PBEsol predicts that the band of the rock of CH3 bonded to C (mixed with the Hf-N stretch of N bonded to two C and Hf; rock of CH2 bonded to C and N; the lower in wavenumber of 2 such; one mode per cell) at the reacting site after the step Si-H* + Hf(NEt2)4 → Si-Hf(NEt2)3* + HNEt2 on Si(100)-(2×1):H with one H bonded to each Si of every dimer (1.2 nm² supercell) (remark: the product may have lower forms) has a harm. freq. of 580 1/cm. r2SCAN predicts that a defect pair of nitrogen-site arsenic and gallium-site boron in wurtzite GaN [P63mc] (charge +1, Cs symmetry, local vibrational mode: the 6th highest of 7, in a phonon gap) (remark: its lab check passed, but had no case like this) has a harm. freq. of 401 1/cm and an ω_harm (defect B: ¹¹B → ¹⁰B) of 405 1/cm. HSE06 at r²SCAN's lattice predicts that a defect pair of indium-site magnesium and hydrogen at an interstitial site in zinc-blende InP [F-43m] (charge 0, C3v symmetry, local vibrational mode: the 2nd highest of 8, shared by the defect's H and Mg, 2-fold degenerate) (remark: the cell may be too small) has an ω_harm (64-site cell, 1 k-point) of 431 1/cm. rev-vdW-DF2 gives the band of the Si-O stretch of OH bonded to Hf and Si (one mode per cell) at the reacting site before the step O-HfBr3* + H2O → O-HfBr2(OH)* + HBr (earlier: HfBr4 binds at O-H and loses Br as HBr) on SiO2(101) (α-cristobalite, 4.9 single silanols/nm²) (1.6 nm² supercell) (remark: such values missed their lab check in r2SCAN+rVV10; less sure, as it couples to atoms that were held) a harm. freq. of 795 1/cm. rev-vdW-DF2 gives the band of the C-C stretch of CH bonded to two C and Ru (mixed with the bend of CH bonded to two C and Ru; the highest in wavenumber of 4 such; one mode per cell) at the reacting site after the step C5H5* → C5H4* + H* (earlier: Cp is adsorbed alone) on clean Ru(0001) (1.0 nm² supercell) (remark: such values missed their lab check in r2SCAN+rVV10; the product may have lower forms) a harm. freq. of 1354 1/cm. PBEsol gives the band of the Si-O stretch of O bonded to three Hf and Si (mixed with the bend of OH bonded to two Hf; 2 modes per cell) at the reacting site after the step O-H* + Si2Cl6 → O-Si(SiCl3)Cl2* + HCl (SiCl3 = trichlorosilyl) on hydroxylated m-HfO2(-111) (2.3 terminal OH and 2.3 μ-OH per nm²) (1.3 nm² supercell) (remark: such values missed their lab check in r2SCAN+rVV10; the product may have lower forms) an intensity-weighted average harmonic wavenumber of 699 1/cm. PBEsol gives the band of the up-and-down vibration of H bonded to three Mo (mixed with the in-plane vibration of H bonded to three Mo; one mode per cell) at the reacting site after the step NH3 → NH2* + H* (NH3 dissociates at a bond to H) on Mo(110) with a (2×1) half-layer of O in threefold hollows (1.1 nm² supercell) (remark: such values missed their lab check in r2SCAN+rVV10; the product may have lower forms) a harm. freq. of 1321 1/cm. RPBE at r²SCAN's lattice gives a defect pair of lanthanum-site silicon and lanthanum-site silicon in hexagonal La2O3 [P-3m1] (charge 0, C1 but nearly Cs symmetry, local vibrational mode: the highest of 6, mainly a stretch of O-Si) (remark: its lab check passed, but had no case like this) a harm. freq. of 836 1/cm. PBEsol at r²SCAN's lattice gives a defect pair of oxygen-site carbon and zirconium-site yttrium in monoclinic ZrO2 [P21/c] (charge +2, at a 3-fold site of O, C1 symmetry, local vibrational mode: the 2nd highest of 2, mainly a stretch of O-C) (remark: its lab check passed, but had no case like this) a harm. freq. of 934 1/cm. r²SCAN+rVV10 predicts that the band of the Ge-B stretch of BH2 bonded to two Ge (the lower in wavenumber of 2 such; one mode per cell) at the reacting site after the step BH3(g) → BH2* + H* (at the two atoms of one dimer (bare Ge and bare Ge)) on clean Ge(001)-2×1 (2.6 nm² cell) (remark: other bonds also changed, which the equation doesn't show; the product may have lower forms) has a harm. freq. of 386 1/cm and a harmonic wavenumber after deuteration (H → D) of 348 1/cm. PBEsol gives the band of the antisymmetric N-H stretch of NH2 bonded to Si (one mode per cell) at the reacting site after the step N-HfCl(NH2)2* + NH3 → N-Hf(NH2)3* + HCl (earlier: HfCl4 binds at N-H and loses Cl as HCl, then NH3 replaces the grafted group's Cl with NH2, releasing HCl (twice)) on (0001) surface of β-Si3N4 bearing 6.0 NH2 and 6.0 NH per square nanometer (1.5 nm² supercell) (remark: such values missed their lab check in r2SCAN+rVV10; the product may have lower forms) a harm. freq. of 3495 1/cm. r²SCAN+rVV10 predicts that the band of the wag of NH2 bonded to Al (mixed with the torsion of NH2 bonded to Al; the 3rd highest in wavenumber of 4 such; 3 modes per cell) on AlN(0001), with NH2 on three in four of the top Al atoms and NH3 on the rest (1.0 nm² cell) (remark: the slab has an unscreened polarization field) has an intensity-weighted average harmonic wavenumber of 614 1/cm. HSE06 at r²SCAN's lattice gives a defect pair of aluminum-site hafnium and hydrogen at an interstitial site in θ-Al2O3 [C2/m] (charge -1, Cs symmetry, local vibrational mode: the 2nd highest of 3) an ω_harm (100-site cell, 1 k-point) of 1469 1/cm. rev-vdW-DF2 gives the band of the antisymmetric C-H stretch of CH3 bonded to Sn (4 modes per cell) at the reacting site after the step O-SnMe3* + H2O → O-SnMe2(OH)* + CH4 (earlier: SnMe4 binds at O-H and loses Me as CH4) on amorphous InGaZnO4 with a surface OH density of 6.9 nm⁻² (1.2 nm² supercell) (remark: such values missed their lab check in r2SCAN+rVV10; one small patch, and a learned potential made the glass; the product may have lower forms) an intensity-weighted average harmonic wavenumber of 3056 1/cm. r²SCAN+rVV10 gives the band of the bend of CH bonded to two C and two Ta (mixed with the C-C stretch of CH bonded to two C and Ta; the 5th highest in wavenumber of 9 such; 2 modes per cell) at the reacting site after the step RuCp2 → Ru(C5H5)* + C5H5* on clean Ta(110) (1.2 nm² supercell) (remark: such values missed their lab check in r2SCAN+rVV10; the product may have lower forms) an intensity-weighted average harmonic wavenumber of 960 1/cm. PBEsol predicts that the band of the C-H stretch of CH3 bonded to N (the 3rd highest in wavenumber of 3 such; 6 modes per cell) at the reacting site after the step O-H* + Hf(NMe2)4 → O-Hf(NMe2)3* + HNMe2 on MgO(111) covered with bridging OH at 13.1 per square nanometre (0.9 nm² supercell) (remark: such values missed their lab check in r2SCAN+rVV10; the product may have lower forms) has an intensity-weighted average harmonic wavenumber of 2804 1/cm.